{"formula": "non-crystalline In-Ga oxide of metal composition In:Ga = 1:5", "case": "O atom (bonded to 1 In and 2 Ga at 1.89 to 2.17 Å), pristine, quenched model 4", "xc": "r²SCAN with semicore states", "remark": "such values missed their lab check; a learned potential made the glass", "quadrupole coupling C_Q of ¹⁷O [MHz]": 3.83}
{"formula": "non-crystalline Ga-Zn oxide of metal composition Ga:Zn = 1:1", "case": "O atom (bonded to 2 Ga and 1 Zn at 1.81 to 1.95 Å), pristine, quenched model 5", "xc": "r²SCAN with semicore states", "remark": "such values missed their lab check; a learned potential made the glass", "quadrupole coupling C_Q of ¹⁷O [MHz]": 4.76}
{"formula": "amorphous In-Ga-Zn oxide (In:Ga:Zn = 2:1:3)", "case": "O atom (bonded to 1 In, 1 Ga and 2 Zn; 3.19 Å from the defect) at an O vacancy holding one H (charge +1; as H on metal; the missing O was bonded to 3 In and 1 Zn; nearest metals In at 2.0 Å, Zn at 2.3 Å, In at 2.4 Å, In at 2.5 Å and Zn at 2.8 Å)", "xc": "LAK on r²SCAN geometries", "remark": "such values missed their lab check; a learned potential made the glass; the sign means little, as η is near 1", "quadrupole coupling C_Q of ¹⁷O [MHz]": 2.77}
{"formula": "non-crystalline In–Ga–Zn oxide with [In]:[Ga]:[Zn] = 1:3:2", "case": "O atom (bonded to 2 Ga and 1 Zn at 1.85 to 1.93 Å), pristine, quenched model 8", "xc": "r²SCAN with semicore states", "remark": "such values missed their lab check; a learned potential made the glass", "quadrupole coupling C_Q of ¹⁷O [MHz]": 4.81}
{"formula": "amorphous In-Ga oxide (In:Ga = 1:2)", "case": "O atom (bonded to 1 In and 2 Ga at 1.86 to 2.09 Å) (the lower in coupling of 2 such), defect-free, quenched sample 8", "xc": "LAK on r²SCAN geometries", "remark": "such values missed their lab check; a learned potential made the glass", "quadrupole coupling C_Q of ¹⁷O [MHz]": 1.93}
{"formula": "non-crystalline In-Zn oxide of metal composition In:Zn = 2:1", "case": "O atom (bonded to 3 In at 2.04 to 2.15 Å), pristine, quenched model 6", "xc": "r²SCAN with semicore states", "remark": "such values missed their lab check; a learned potential made the glass", "quadrupole coupling C_Q of ¹⁷O [MHz]": 5.99}
{"formula": "amorphous In-Ga-Zn oxide (In:Ga:Zn = 2:3:1)", "case": "O atom (of a hydroxyl; neighbours Zn at 1.88 Å (which has 4 O), In at 2.11 Å (6 O); H at 0.980 Å; 0.98 Å from the defect) at interstitial H (charge -1; as a hydroxyl; nearest metals Zn at 2.3 Å, Ga at 2.5 Å, In at 2.7 Å, In at 3.0 Å and Ga at 3.1 Å)", "xc": "LAK on r²SCAN geometries", "remark": "such values missed their lab check; a learned potential made the glass; it may ionize in a larger cell; metals trap two of the electrons, and in HSE06 such forms are almost never as stable as charge +1; includes a lasting rearrangement of the glass; the sign means little, as η is near 1", "quadrupole coupling C_Q of ¹⁷O [MHz]": -5.59, "field-gradient asymmetry η": 0.94}
{"formula": "non-crystalline In–Ga–Zn oxide with [In]:[Ga]:[Zn] = 3:1:2", "case": "O atom (bonded to 4 In; 2.79 Å from the defect) at an O vacancy holding two H (charge 0; as two H on metals; the missing O was bonded to 4 In; nearest metals In at 2.1 Å, In at 2.2 Å, In at 2.5 Å, In at 2.5 Å and Ga at 3.6 Å)", "xc": "LAK on r²SCAN geometries", "remark": "such values missed their lab check; a learned potential made the glass", "quadrupole coupling C_Q of ¹⁷O [MHz]": -1.58}